The reaction [C2H2N3]* + HfCp(NMe2)3 → NMe2* + [C2H2N3]Hf(C5H5)(NMe2)2* (HfCp(NMe2)3 = (cyclopentadienyl)tris(dimethylamido)hafnium) at a full inhibitor layer of 1,2,4-triazole (bound by triazole + OH* → C2H2N3* + H2O; 4.2 per nm²), less one molecule per cell, on a-HfO2 with a surface OH coverage of 6.7 per nm² (cell footprint 1.19 nm², gas pressure set to 10 Pa) was studied in transition-state theory on r²SCAN+rVV10 (remark: not checked against measurements; an unconfirmed saddle; one patch of a glass that a learned potential made; the product can fall back, so it assumes a further step that takes 1 s; with estimated vibrations), where its log10(net TOF / s⁻¹) at 150 °C, without competing reactions equals -12.7, its log10(net TOF / s⁻¹) at 250 °C, without competing reactions equals -12.7 and its log10(net TOF / s⁻¹) at 350 °C, without competing reactions equals -13.7.
Within transition-state theory on optB88-vdW//r²SCAN+rVV10, the reaction HfCl4 → HfCl3* + Cl* at a full inhibitor layer of aniline (bound by aniline → aniline*; 0.9 per nm²) on amorphous Al2O3 bearing 7.2 fluorine atoms per square nanometer (cell footprint 1.11 nm², gas pressure set to 10 Pa) (remark: not checked against measurements; in the adsorbed product the ligand only bridges to the surface; one patch of a glass that a learned potential made; the product can fall back, so it assumes a further step that takes 1 s; the slab has a lower form; with estimated vibrations) is found to have a log10(net TOF / s⁻¹) at 150 °C, without competing reactions of -1.3, a log10(net TOF / s⁻¹) at 250 °C, without competing reactions of -2.6 and a log10(net TOF / s⁻¹) at 350 °C, without competing reactions of -4.5.
The reaction [C6H5S]* + Ru(tmm)(CO)3 → [C6H5S]Ru(tmm)(CO)2* + CO (Ru(tmm)(CO)3 = tricarbonyl(trimethylenemethane)ruthenium) at a full inhibitor layer of benzenethiol (bound by PhSH → C6H5S* + ½ H2; 1.9 per nm²) on bare Ru(0001) surface (cell footprint 1.57 nm², gas pressure set to 10 Pa) was studied in transition-state theory on r²SCAN+rVV10 (remark: not checked against measurements; from a constrained structure, not a true saddle; with estimated vibrations), where its log10(net TOF / s⁻¹) at 150 °C, without competing reactions equals -7.1, its log10(net TOF / s⁻¹) at 250 °C, without competing reactions equals -6.0 and its log10(net TOF / s⁻¹) at 350 °C, without competing reactions equals -5.2.
Within transition-state theory on ωB97M-V//r²SCAN+rVV10, the reaction O-[C3H9Si]* + AlH3(NMe3) → O-AlH2(NMe3)* + [C3H9Si]H (AlH3(NMe3) = trihydrido(trimethylamine)aluminium) at a full inhibitor layer of (dimethylamino)trimethylsilane (bound by SiMe3(NMe2) + H* → SiC3H9* + C2H7N; 2.8 per nm²) on a-SiO2 with a surface OH coverage of 4.1 per nm² (cell footprint 1.45 nm², gas pressure set to 10 Pa) (remark: not checked against measurements; one patch of a glass that a learned potential made; the slab has a lower form; with estimated vibrations) is found to have a log10(net TOF / s⁻¹) at 150 °C, without competing reactions of -7.7, a log10(net TOF / s⁻¹) at 250 °C, without competing reactions of -6.4 and a log10(net TOF / s⁻¹) at 350 °C, without competing reactions of -5.5.
Within transition-state theory on optB88-vdW//r²SCAN+rVV10, the reaction MoCp2H2 → C10H11Mo* + H* (by C-H scission; MoCp2H2 = bis(cyclopentadienyl)dihydridomolybdenum) at a full inhibitor layer of acetylacetone (enol) (bound by Hacac → C5H7O2* + ½ H2; 2.7 per nm²) on bare W(110) (1.48 nm² cell, gas at 10 Pa) (remark: not checked against measurements; assumes that the H is carried off; the inhibitors move aside, over an unknown barrier; with estimated vibrations) is found to have a log10(net TOF / s⁻¹) at 150 °C, without competing reactions of -24.9, a log10(net TOF / s⁻¹) at 250 °C, without competing reactions of -20.3 and a log10(net TOF / s⁻¹) at 350 °C, without competing reactions of -17.2.
Within transition-state theory on rev-vdW-DF2//r²SCAN+rVV10, the reaction [C6H5N]H* + Ru(EtCp)(NC4H4) → [C6H5N]Ru(NC4H4)* + EtCpH (Ru(EtCp)(NC4H4) = (ethylcyclopentadienyl)(pyrrolyl)ruthenium) at a full inhibitor layer of aniline (bound by aniline → C6H6N* + ½ H2; 5.4 per nm²), less one molecule per cell, on bare Cu(111) surface (cell footprint 1.48 nm², gas pressure set to 10 Pa) (remark: not checked against measurements; a lower path may exist; from a constrained structure, not a true saddle; the final products' energy is unknown; with estimated vibrations) is found to have a log10(net TOF / s⁻¹) at 150 °C, without competing reactions of -66.5, a log10(net TOF / s⁻¹) at 250 °C, without competing reactions of -54.0 and a log10(net TOF / s⁻¹) at 350 °C, without competing reactions of -45.4.
The reaction Ru(tmm)(CO)3 → Ru(tmm)(CO)2* + CO* (Ru(tmm)(CO)3 = tricarbonyl(trimethylenemethane)ruthenium) at a full inhibitor layer of isopropanol (bound by iPrOH → C3H7O* + ½ H2; 5.0 per nm²), less one molecule per cell, on clean TiN(100) (cell footprint 1.78 nm², gas pressure set to 10 Pa) was studied in transition-state theory on r²SCAN+rVV10 (remark: not checked against measurements; from a constrained structure, not a true saddle; its electronic state is in doubt; the product can fall back, so it assumes a further step that takes 1 s; the top may be a constrained point on the way into the layer; with estimated vibrations), where its log10(net TOF / s⁻¹) at 150 °C, without competing reactions equals -17.5, its log10(net TOF / s⁻¹) at 250 °C, without competing reactions equals -16.7 and its log10(net TOF / s⁻¹) at 350 °C, without competing reactions equals -16.2.
Within transition-state theory on optB88-vdW//r²SCAN+rVV10, the reaction [C4H10O3P]* + Ru(tmm)(CO)3 → [C4H10O3P]Ru(tmm)(CO)2* + CO (Ru(tmm)(CO)3 = tricarbonyl(trimethylenemethane)ruthenium) at a full inhibitor layer of butylphosphonic acid (bound by BuPO3H2 → PC4H10O3* + ½ H2; 5.4 per nm²) on bare Co(0001) surface (cell footprint 1.47 nm², gas pressure set to 10 Pa) (remark: not checked against measurements; a structure isn't fully relaxed; from a constrained structure, not a true saddle; the final products' energy is unknown; with estimated vibrations) is found to have a log10(net TOF / s⁻¹) at 150 °C, without competing reactions of -75.9, a log10(net TOF / s⁻¹) at 250 °C, without competing reactions of -61.6 and a log10(net TOF / s⁻¹) at 350 °C, without competing reactions of -51.9.
Within transition-state theory on optB88-vdW//r²SCAN+rVV10, the reaction [O]* + Mo(CO)6 → [O]Mo(CO)5* + CO at a full inhibitor layer of acetic acid (bound by AcOH → C2H3O* + O* + ½ H2; 3.9 per nm²) on bare Mo(110) surface (cell footprint 1.54 nm², gas pressure set to 10 Pa) (remark: not checked against measurements; from a constrained structure, not a true saddle; the top may be a constrained point on the way into the layer; with estimated vibrations) is found to have a log10(net TOF / s⁻¹) at 150 °C, without competing reactions of -8.5, a log10(net TOF / s⁻¹) at 250 °C, without competing reactions of -7.6 and a log10(net TOF / s⁻¹) at 350 °C, without competing reactions of -6.9.
Within transition-state theory on rev-vdW-DF2//r²SCAN+rVV10, the reaction O-H* + Hf(NEtMe)4 → O-Hf(NEtMe)3* + HNEtMe (Hf(NEtMe)4 = tetrakis(ethylmethylamido)hafnium) on amorphous InGaZnO4 with 6.9 OH per nm² (2.33 nm² cell, gas at 10 Pa) (remark: this method missed its lab check on sticking probabilities; includes a rearrangement of the surface; one patch of a glass that a learned potential made; other bonds change too; the adsorbed molecule has a nearly broken bond; the slab has a lower form) is found to have a log10(net TOF / s⁻¹) at 150 °C, without competing reactions of 4.1, a log10(net TOF / s⁻¹) at 250 °C, without competing reactions of 4.1, a log10(net TOF / s⁻¹) at 350 °C, without competing reactions of 4.0 and a log10(net TOF / s⁻¹) at 450 °C, without competing reactions of 4.0.
Within transition-state theory on r²SCAN+rVV10, the reaction Ru(tmm)(CO)3 → Ru(tmm)(CO)2* + CO* (Ru(tmm)(CO)3 = tricarbonyl(trimethylenemethane)ruthenium) at a full inhibitor layer of butylphosphonic acid (bound by BuPO3H2 → PC4H10O3* + ½ H2; 4.8 per nm²) on bare Pt(111) surface (cell footprint 1.67 nm², gas pressure set to 10 Pa) (remark: not checked against measurements; from a constrained structure, not a true saddle; the final products' energy is unknown; the inhibitors move aside, over an unknown barrier; with estimated vibrations) is found to have a log10(net TOF / s⁻¹) at 150 °C, without competing reactions of -30.7, a log10(net TOF / s⁻¹) at 250 °C, without competing reactions of -25.2 and a log10(net TOF / s⁻¹) at 350 °C, without competing reactions of -21.5.
The reaction O-[C3H9Si]* + Hf(NMe2)4 → O-Hf(NMe2)3* + [C3H9Si]NMe2 (Hf(NMe2)4 = tetrakis(dimethylamido)hafnium) at a full inhibitor layer of (dimethylamino)trimethylsilane (bound by SiMe3(NMe2) + H* → SiC3H9* + C2H7N; 2.3 per nm²) on rutile SnO2(110) with 4.7 nm⁻² terminal OH and 4.7 nm⁻² bridging OH (cell footprint 1.29 nm², gas pressure set to 10 Pa) was studied in transition-state theory on optB88-vdW//r²SCAN+rVV10 (remark: not checked against measurements; a higher saddle may lie on the way; an electron may have moved between the precursor and the surface; an unconfirmed saddle; may be too low, as electrons probably enter the slab's coarsely sampled conduction band; other bonds change too; sensitive to the slab's thickness; the true top may be higher; with estimated vibrations), where its log10(net TOF / s⁻¹) at 150 °C, without competing reactions equals -16.0, its log10(net TOF / s⁻¹) at 250 °C, without competing reactions equals -14.0 and its log10(net TOF / s⁻¹) at 350 °C, without competing reactions equals -12.6.
The reaction Ru(dmbd)(CO)3 → Ru(dmbd)(CO)2* + CO (Ru(dmbd)(CO)3 = tricarbonyl(2,3-dimethylbutadiene)ruthenium) on amorphous Si2N2O surface model with NH2, OH and NH groups at respective areal densities of 1.7, 3.4 and 3.4 nm⁻² (cell footprint 1.18 nm², gas pressure set to 10 Pa) was studied in transition-state theory on ωB97M-V//r²SCAN+rVV10 (remark: r2SCAN+rVV10 missed its lab check on sticking probabilities; its edge-sharing tetrahedra may be unusually reactive; one patch of a glass that a learned potential made; the slab has a lower form), where its log10(net TOF / s⁻¹) at 150 °C, without competing reactions equals -12.6, its log10(net TOF / s⁻¹) at 250 °C, without competing reactions equals -10.5, its log10(net TOF / s⁻¹) at 350 °C, without competing reactions equals -9.1 and its log10(net TOF / s⁻¹) at 450 °C, without competing reactions equals -8.0.
Within transition-state theory on HSE06-D3(BJ)//r²SCAN+rVV10, the reaction [C8H17O3P]H* + Ru(EtCp)2 → [C8H17O3P]Ru(EtCp)* + EtCpH (Ru(EtCp)2 = bis(ethylcyclopentadienyl)ruthenium) at a full inhibitor layer of octylphosphonic acid (bound by OctPO3H2 + NH2* → PC8H18O3* + NH3; 4.3 per nm²) on a-Si3N4 with 4.3 NH2/nm² and 4.3 NH/nm² (cell footprint 1.16 nm², gas pressure set to 10 Pa) (remark: not checked against measurements; from a constrained structure, not a true saddle; its edge-sharing tetrahedra may be unusually reactive; one patch of a glass that a learned potential made; the final products' energy is unknown; the slab has a lower form; with estimated vibrations) is found to have a log10(net TOF / s⁻¹) at 150 °C, without competing reactions of -89.9, a log10(net TOF / s⁻¹) at 250 °C, without competing reactions of -73.0 and a log10(net TOF / s⁻¹) at 350 °C, without competing reactions of -61.5.
Within transition-state theory on r²SCAN+rVV10, the reaction [C5H7O2]* + Zr(NMe2)4 → NMe2* + [C5H7O2]Zr(NMe2)3* (Zr(NMe2)4 = tetrakis(dimethylamido)zirconium) at a full inhibitor layer of acetylacetone (enol) (bound by Hacac + OH* → C5H7O2* + H2O; 3.0 per nm²) on hydroxylated monoclinic ZrO2(-111), with 4.5 bridging OH per nm² (1.33 nm² cell, gas at 10 Pa) (remark: not checked against measurements; a higher saddle may lie on the way; an unconfirmed saddle; other bonds change too; the product can fall back, so it assumes a further step that takes 1 s; with estimated vibrations) is found to have a log10(net TOF / s⁻¹) at 150 °C, without competing reactions of -41.1, a log10(net TOF / s⁻¹) at 250 °C, without competing reactions of -37.3 and a log10(net TOF / s⁻¹) at 350 °C, without competing reactions of -34.7.